Simulation summary

Compound & Symmetry & Case & Theory & Remark & Result \\
\hline
half-Heusler HoPtBi & - & conduction-band electrons & HSE & - & Seebeck coefficient α for a doping density of 1e+18/cm³ at 600 K 38 uV/K; Seebeck coefficient α for a doping density of 1e+19/cm³ at 600 K -25 uV/K; Seebeck coefficient α for a doping density of 1e+20/cm³ at 600 K -90 uV/K \\
ZnWN$_2$ & No. 186 & conduction-band electrons & HSE06 + SOC & - & Seebeck coefficient α for a doping density of 1e+18/cm³ at 600 K -235 uV/K; Seebeck coefficient α for a doping density of 1e+19/cm³ at 600 K -398 uV/K; Seebeck coefficient α for a doping density of 1e+20/cm³ at 600 K -231 uV/K; Seebeck coefficient α for a doping density of 1e+21/cm³ at 600 K -88 uV/K \\
ordered Ga$_{0.125}$Al$_{0.875}$N & No. 8 & positive charge carriers (holes) & r2SCAN + SOC & - & Seebeck coefficient α for a doping density of 1e+18/cm³ at 600 K 675 uV/K; Seebeck coefficient α for a doping density of 1e+19/cm³ at 600 K 478 uV/K; Seebeck coefficient α for a doping density of 1e+20/cm³ at 600 K 288 uV/K; Seebeck coefficient α for a doping density of 1e+21/cm³ at 600 K 148 uV/K \\
SiO$_2$ & No. 20 & conduction-band electrons & r2SCAN + SOC & - & Seebeck coefficient α for a doping density of 1e+18/cm³ at 600 K -507 uV/K; Seebeck coefficient α for a doping density of 1e+19/cm³ at 600 K -311 uV/K; Seebeck coefficient α for a doping density of 1e+20/cm³ at 600 K -134 uV/K \\
Ag$_2$AuAsS$_4$ & No. 82 & positive charge carriers (holes) & r2SCAN + SOC & The undoped crystal's own electrons and holes change the coefficient by 10 μV/K or more up to 10¹⁸ per cm³ at 300 K, up to 10¹⁹ at 600 K and up to 10²⁰ at 900 K, and the second set's often at heavier doping and lower temperature too. Those values, of which some even have their sign reversed, hang on the gap, and on giving electrons and holes the same relaxation time. r2SCAN usually makes a gap too narrow. HSE06 gives these bands a gap of 0.83 eV & Seebeck coefficient α for a doping density of 1e+18/cm³ at 600 K -100 uV/K; Seebeck coefficient α for a doping density of 1e+19/cm³ at 600 K 173 uV/K; Seebeck coefficient α for a doping density of 1e+20/cm³ at 600 K 341 uV/K; Seebeck coefficient α for a doping density of 1e+21/cm³ at 600 K 170 uV/K \\
AlAsS$_3$ & No. 12 & conduction-band electrons & r2SCAN + SOC & - & Seebeck coefficient α for a doping density of 1e+18/cm³ at 600 K -634 uV/K; Seebeck coefficient α for a doping density of 1e+19/cm³ at 600 K -436 uV/K; Seebeck coefficient α for a doping density of 1e+20/cm³ at 600 K -241 uV/K; Seebeck coefficient α for a doping density of 1e+21/cm³ at 600 K -73 uV/K \\
CaZnOSe & No. 186 & conduction-band electrons & r2SCAN + SOC & - & Seebeck coefficient α for a doping density of 1e+18/cm³ at 600 K -398 uV/K; Seebeck coefficient α for a doping density of 1e+19/cm³ at 600 K -208 uV/K; Seebeck coefficient α for a doping density of 1e+20/cm³ at 600 K -71 uV/K \\
Y4C7 & P21/c & electrons & HSE06 + SOC & - & Seebeck coefficient α for a doping density of 1e+18/cm³ at 600 K -668 uV/K; Seebeck coefficient α for a doping density of 1e+19/cm³ at 600 K -470 uV/K; Seebeck coefficient α for a doping density of 1e+20/cm³ at 600 K -276 uV/K; Seebeck coefficient α for a doping density of 1e+21/cm³ at 600 K -101 uV/K \\
NbO$_2$ & No. 14 & conduction-band electrons & HSE06 + SOC & - & Seebeck coefficient α for a doping density of 1e+18/cm³ at 600 K -722 uV/K; Seebeck coefficient α for a doping density of 1e+19/cm³ at 600 K -526 uV/K; Seebeck coefficient α for a doping density of 1e+20/cm³ at 600 K -327 uV/K; Seebeck coefficient α for a doping density of 1e+21/cm³ at 600 K -126 uV/K \\
Hg$_2$CdSeS$_2$ & No. 36 & conduction-band electrons & r2SCAN + SOC & The undoped crystal's own electrons and holes change the coefficient by 10 μV/K or more up to 10¹⁸ per cm³ at 600 K and up to 10¹⁸ at 900 K, and the second set's often at heavier doping and lower temperature too. Those values hang on the gap, and on giving electrons and holes the same relaxation time. r2SCAN usually makes a gap too narrow. HSE06 gives these bands a gap of 0.79 eV & Seebeck coefficient α for a doping density of 1e+18/cm³ at 600 K -187 uV/K; Seebeck coefficient α for a doping density of 1e+19/cm³ at 600 K -90 uV/K \\
K$_4$BeP$_2$ & No. 166 & positive charge carriers (holes) & HSE06 + SOC & - & Seebeck coefficient α for a doping density of 1e+18/cm³ at 600 K 817 uV/K; Seebeck coefficient α for a doping density of 1e+19/cm³ at 600 K 619 uV/K; Seebeck coefficient α for a doping density of 1e+20/cm³ at 600 K 420 uV/K; Seebeck coefficient α for a doping density of 1e+21/cm³ at 600 K 219 uV/K \\
ordered Sn$_{0.8}$Ge$_{0.2}$Se & No. 79 & positive charge carriers (holes) & HSE06 + SOC & - & Seebeck coefficient α for a doping density of 1e+18/cm³ at 600 K 100 uV/K; Seebeck coefficient α for a doping density of 1e+19/cm³ at 600 K 311 uV/K; Seebeck coefficient α for a doping density of 1e+20/cm³ at 600 K 172 uV/K; Seebeck coefficient α for a doping density of 1e+21/cm³ at 600 K 72 uV/K \\